crystal; symmetry; lab value; functional; result
NbNiAl; F-43m, cubic; -; r²SCAN; "density 6.25 g/cm³; energy above competing phases 96 meV/atom; cohesive energy 5.30 eV/atom"
MgAs2O4; P42/mbc; -; r²SCAN; "density 4.03 g/cm³; cohesive energy 4.51 eV/atom"
Hf4Zr2Ti2N9; Immm, orthorhombic; -; r²SCAN; "density 9.24 g/cm³; cohesive energy 7.14 eV/atom; states at Fermi level 0.248 per eV per atom"
WC-type osmium monoboride; -; -; r²SCAN; "density 16.18 g/cm³; cohesive energy 7.36 eV/atom; states at Fermi level 0.237 per eV per atom"
CsTa14Si14N35; P-6, hexagonal; -; r²SCAN; "density 7.04 g/cm³; energy above competing phases 50 meV/atom; cohesive energy 6.64 eV/atom; states at Fermi level 0.19 per eV per atom"
HgSn9Se18; R3m, rhombohedral; -; r²SCAN+rVV10; "density 5.85 g/cm³; cohesive energy 3.27 eV/atom"
bismuth sulphide (Bi2S3); R-3m, rhombohedral; "Bi2S3 (Pnma): cohesive energy = 1393.7 kJ/mol (298 K, enthalpy of atomisation at 298.15 K); Bi2S3 (bismuthinite, Pnma): density = 6.8 g/cm³ (specific gravity of mineral)"; r²SCAN+rVV10; "density 6.52 g/cm³; energy above competing phases 33 meV/atom; cohesive energy 3.26 eV/atom"
Mg5Ta3N8; R-3m, rhombohedral; -; r²SCAN; "density 7.78 g/cm³; energy above competing phases 36 meV/atom; cohesive energy 5.72 eV/atom; states at Fermi level 0.16 per eV per atom"
Zr2B3; Cmcm; -; r²SCAN; "density 6.17 g/cm³; energy above competing phases 28 meV/atom; cohesive energy 6.92 eV/atom; states at Fermi level 0.34 per eV per atom"
MgAl10O16; R3m, rhombohedral; -; r²SCAN; "density 3.64 g/cm³; energy above competing phases 29 meV/atom; cohesive energy 6.34 eV/atom"
GdMnSc30Te16S32; Pmm2; -; r²SCAN+rVV10; "density 3.86 g/cm³; energy above competing phases 45 meV/atom; cohesive energy 5.30 eV/atom"
Ni2Se3; P-31c; -; r²SCAN+rVV10; "density 6.84 g/cm³; energy above competing phases 30 meV/atom; cohesive energy 3.92 eV/atom; states at Fermi level 0.43 per eV per atom"
Mo2SiO8; C2221; -; r²SCAN+rVV10; "density 3.28 g/cm³; energy above competing phases 153 meV/atom; cohesive energy 5.80 eV/atom"
Cu5FeS4; R3m, rhombohedral; Cu5FeS4 (metastable bornite (cubic)): density = 5.091 g/cm³ (298 K, X-ray diffraction); r²SCAN; "density 5.20 g/cm³; cohesive energy 3.90 eV/atom"
Cs2BaHf2O6; I4/mmm, tetragonal; -; r²SCAN; "density 6.82 g/cm³; energy above competing phases 106 meV/atom; cohesive energy 6.04 eV/atom"
HfTa2C2; Immm; -; r²SCAN; "density 13.70 g/cm³; energy above competing phases 87 meV/atom; cohesive energy 8.26 eV/atom; states at Fermi level 0.28 per eV per atom"